Computed values

compound	case	theory	remark	μ(Ru solute) [Bohr magnetons]
Ru at the Σ5 (310)[001] symmetric tilt grain boundary in fcc Cu	substitutional (Cu replaced), solute loading 4.95 atoms per nm²	DFT (LDA)	the functionals differ on the solute's moment	0.00